BaMgP2 [Cm] by r²SCAN+rVV10 → atomic volume 25 Å3/atom
Ga3La2MgZn4 [No. 115] by r2SCAN → atomic volume 20 Å3/atom